According to r²SCAN+U, rhombohedral InFe₂BiO₆ (R3) has a CBM effective mass of 1.90 m₀. According to r2SCAN meta-GGA, tetragonal Ni₄Hf₃Sb₂As₂ (I4̄2m) has a CBM effective mass of 0.39 m₀. According to r2SCAN meta-GGA, tetragonal NbK₂CsO₄ (I4̄2m) has a CBM effective mass of 0.59 m₀. At the r²SCAN+rVV10 level, GeB2O5 (P1) shows a CBM effective mass of 0.60 m₀. According to r2SCAN meta-GGA, cubic ReBi₃O₈ (I2₁3) has a CBM effective mass of 30.00 m₀. At the r²SCAN+rVV10 level, monoclinic Zn₂PbCs₂S₄ (C2/m) shows a CBM effective mass of 0.51 m₀. At the r²SCAN+rVV10 level, monoclinic AcSmRb₂Se₄ (P2/m) shows a CBM effective mass of 0.59 m₀. At the r²SCAN+U level, monoclinic V₃Ba₂F₁₀ (C2/m) shows a CBM effective mass of 0.55 m₀. At the r²SCAN+rVV10 level, monoclinic Sc₂CeRb₃S₆ (C2/m) shows a CBM effective mass of 0.82 m₀. According to r²SCAN+rVV10, triclinic C₆H₁₈N₈O₆S₂ (P1̄) has a CBM effective mass of 2.40 m₀. At the r2SCAN meta-GGA level, rhombohedral Rh₃GaLi₄O₈ (R3̄m) shows a CBM effective mass of 1.20 m₀. At the r2SCAN meta-GGA level, rhombohedral BiAg₃S₃ (R3c) shows a CBM effective mass of 0.47 m₀. According to r²SCAN+U+rVV10, lithiophorite (LiMn₃Al₂O₁₂H₆) has a CBM effective mass of 3.10 m₀. At the r2SCAN meta-GGA level, triclinic PuK₄O₅ (P1̄) shows a CBM effective mass of 36.00 m₀. According to r2SCAN meta-GGA, trigonal GaCmTeO₆ (P3̄1c) has a CBM effective mass of 0.45 m₀. According to r²SCAN+rVV10, monoclinic TbSm₂K₃Se₆ (C2/m) has a CBM effective mass of 0.52 m₀. At the r²SCAN+rVV10 level, triclinic C₁₀H₁₅NO₂ (P1̄) shows a CBM effective mass of 22.00 m₀. According to r²SCAN+rVV10, orthorhombic MgLaRbSe₃ (Cmcm) has a CBM effective mass of 0.78 m₀. At the r²SCAN+rVV10 level, monoclinic C₁₄H₁₁NO₄ (C2/c) shows a CBM effective mass of 2.60 m₀. At the r²SCAN+rVV10 level, monoclinic NpCdTl₂S₄ (P2/m) shows a CBM effective mass of 6.80 m₀. According to r²SCAN+U+rVV10, monoclinic Mn₃CuCl₈ (C2/m) has a CBM effective mass of 3.10 m₀. At the r2SCAN meta-GGA level, Na3HfV2Se6 (C2/m) shows a CBM effective mass of 41.00 m₀. At the r2SCAN meta-GGA level, orthorhombic EuBe₂B₂O₆ (Fddd) shows a CBM effective mass of 0.50 m₀. At the r²SCAN+rVV10 level, monoclinic C₁₀H₁₆CdN₆NiO₂ (C2/c) shows a CBM effective mass of 13.00 m₀. According to r2SCAN meta-GGA, monoclinic Ta₂SnO₆ (C2/m) has a CBM effective mass of 1.20 m₀. According to r²SCAN+rVV10, C6H10Cl2Cu2N2O2 (C2/c) has a CBM effective mass of 4.20 m₀. According to r2SCAN meta-GGA, HfAuIn (F-43m) has a CBM effective mass of 0.40 m₀. According to r²SCAN+rVV10, La4PtN2Te2 (C2/m) has a CBM effective mass of 0.89 m₀. At the r2SCAN meta-GGA level, orthorhombic RbCs₂F₃ (Immm) shows a CBM effective mass of 0.44 m₀. At the r2SCAN meta-GGA level, cubic RuScBa₂O₆ (Fm3̄m) shows a CBM effective mass of 0.79 m₀. At the r2SCAN meta-GGA level, Ta9VO25 (I-4) shows a CBM effective mass of 2.70 m₀. At the r²SCAN+rVV10 level, PbNp2Br8 (C2/m) shows a CBM effective mass of 12.00 m₀.